[r2SCAN+rVV10] Sr2Au3ZnSb4 (No. 115): permittivity at 633 nm (ε1) = 7.6, permittivity at 633 nm (ε2) = 18
[r²SCAN] NbVRh2 (No. 123): permittivity at 633 nm (ε1) = 4.1, permittivity at 633 nm (ε2) = 33
[r²SCAN] Sc6IrPd5 (No. 65): permittivity at 633 nm (ε1) = -4.7, permittivity at 633 nm (ε2) = 6.7
[r²SCAN] La2Pt2GeAs (P-6m2): permittivity at 633 nm (ε1) = -0.84, permittivity at 633 nm (ε2) = 13
[r²SCAN] Mn3Al (I4/mmm): permittivity at 633 nm (ε1) = 3.0, permittivity at 633 nm (ε2) = 21
[r²SCAN] ScHfZnGa (No. 216): permittivity at 633 nm (ε1) = -2.0, permittivity at 633 nm (ε2) = 24
[r²SCAN] YAlSn2 (P4/mmm): permittivity at 633 nm (ε1) = -16, permittivity at 633 nm (ε2) = 22
[r²SCAN] SrCa3Zn8 (No. 160): permittivity at 633 nm (ε1) = -16, permittivity at 633 nm (ε2) = 8.0
[r²SCAN] HfIrGa2 (No. 63): permittivity at 633 nm (ε1) = -1.1, permittivity at 633 nm (ε2) = 21
[r²SCAN] ScZn2Si2 (No. 12): permittivity at 633 nm (ε1) = 2.7, permittivity at 633 nm (ε2) = 19
[r²SCAN] Mg6AuAl2 (No. 189): permittivity at 633 nm (ε1) = -27, permittivity at 633 nm (ε2) = 24
[r²SCAN] Y2Pd9Sn (P4/mmm): permittivity at 633 nm (ε1) = 4.8, permittivity at 633 nm (ε2) = 23
[r²SCAN] HfZr5P6 (No. 12): permittivity at 633 nm (ε1) = -0.71, permittivity at 633 nm (ε2) = 7.0
[r²SCAN] CaLa2Y2 (No. 166): permittivity at 633 nm (ε1) = -5.0, permittivity at 633 nm (ε2) = 21
[r²SCAN] Y2ScCu4Ge4 (No. 71): permittivity at 633 nm (ε1) = 5.1, permittivity at 633 nm (ε2) = 20
[r²SCAN] Sc8GeP3Te4 (R-3m): permittivity at 633 nm (ε1) = 6.3, permittivity at 633 nm (ε2) = 11